a dielectric-dependent hybrid with spin–orbit coupling gives a K0.5Ag0.5TaO3/SrSnO3 heterostructure, (001) orientation, at the in-plane lattice constant of SrSnO3 (remark: this method failed a lab check: barrier for electrons) a conduction-band offset (SrSnO3 minus K0.5Ag0.5TaO3) of -0.015 eV.